thenardite-type silver sulphate was studied in r²SCAN, where its min. optical phonon freq. at Γ (imag. as negative) equals 29.00 cm-1.